Q: What does r²SCAN give for SbN2F5 (Immm) (remark: doubtful: it includes the strain energy of another functional's geometry)?
A: The ΔE_f is -1.81 eV atom⁻¹.

Q: What does r²SCAN give for Sc3CuO6 (P-1) (+3% equibiaxial strain in (010), other strain components zero) (remark: without LO-TO splitting)?
A: The highest Γ-point phonon frequency is 647 cm-1.